DFT results

1. Bi2CaLi4 [R-3m]: Boltzmann transport at a constant relaxation time (r²SCAN's bands fitted to HSE06's, with spin-orbit coupling) complexity factor with 10²⁰ holes per cm³ at 600 K 1.6